Compound & Space group & Case & observed & Theory & Remark & Theoretical E_gap [eV] \\
\hline
ordered Ga₀.₂Al₀.₈As & I-4m2, tetragonal & - & - & HSE06 & - & 2.09 \\
Cd₄Te₂SSe & Cm, monoclinic & - & - & evGW0@r2SCAN & - & 1.44 \\
MgZnS2 & P-4m2 & +1.5% biaxial strain in the (001) plane & - & evGW0@PBEsol & - & 4.12 \\
CCl2Se4 & Pna21 & - & - & r2SCAN+D3(BJ) & doubtful: it relaxed to a cell whose proportions differ from the given one's by over 8% & 1.70 \\
B-Ta₂O₅ & - & - & Ta2O5 (phase not stated): band gap = 4.2 eV (300 K) & HSE06 & - & 4.66 \\
La₂YIn₃Se₆ & C2/m, monoclinic & - & - & HSE06 & - & 1.46 \\
Sc6Zr3SO2 & C2/m & +2.25% shear strain between [001] and [010] & - & HISS+SOC & - & 0.00 \\
Ta₂Se₅ & Pmmn, orthorhombic & -3% biaxial strain parallel to (001), zero out-of-plane strain & - & DD-r2SCANH & - & 1.23 \\
C₈H₆F₄ & P-1, triclinic & - & - & PBE0 & - & 5.39 \\
ZnSn2O5 & C2/c & - & - & GAM & - & 1.29 \\
Ge₅SSe₂Te₂ & R-3m, rhombohedral & - & - & HSE06 & - & 0.30 \\
HgZn4Te5 & R3m & +2% uniaxial strain along [0001] & - & WC & - & 0.36 \\